Calculated properties

Ir3Si (101)/NbSe2 (0001) stack
functional: r2SCAN+rVV10
ideal work of separation: 1.63 J/m^2
shortest nearest-neighbour distance across the interface: 2.42 Å
Φ(Ir3Si) − Φ(NbSe2): -0.603 eV

Na (110)/Pd (111) stack, lattice match 2
functional: r2SCAN+rVV10
ideal work of separation: 1.90 J/m^2
shortest nearest-neighbour distance across the interface: 2.64 Å
Φ(Na) − Φ(Pd): -2.38 eV